ReZn5Al (Immm), (101) surface by RPBE -> adsorption energy of Cl by RPBE -1.71 eV
hexagonal CoO(10-10) slab, on: cation by r2SCAN -> adsorption energy of O on a metal or metalloid ion 1.03 eV
Be12GeSi8B3C9N3 (P63cm) by HSE06 -> calculated band gap 1.47 eV
Ti3HCl5 (P31m) by rev-vdW-DF2 -> density 3.12 g/cm³, energy above competing phases 141 meV/atom